Computed values

Compound  Space group  Theory  Result
BaAlSn2  Cmcm, No. 63  r²SCAN  quadrupole coupling size (Al) 2.33 MHz; highest NQR line (Al) 0.628 MHz
Sc4SiTeSe2  P2/m  r²SCAN  absorption of a small sphere in water (400 to 700 nm) 18 μm²/μm³; absorption of a small sphere in water (700 to 1350 nm) 10 μm²/μm³
Y2PdGa6  P-3m1, No. 164  r²SCAN  field gradient Vzz (Y) 3.84 ×10²¹ V/m²; field gradient's asymmetry (Y) 0.00; field gradient Vzz (Pd) 0.58 ×10²¹ V/m²; field gradient's asymmetry (Pd) 0.00; quadrupole coupling size (Pd) 9.29 MHz; highest NQR line (Pd) 2.79 MHz
Ti3InAl2  P4/mmm, No. 123  r²SCAN  volume 17.0 Å³/atom